Computed values

## B27 titanium monosilicide
optB88-vdW results
average volume per atom: 15.0 Å3/atom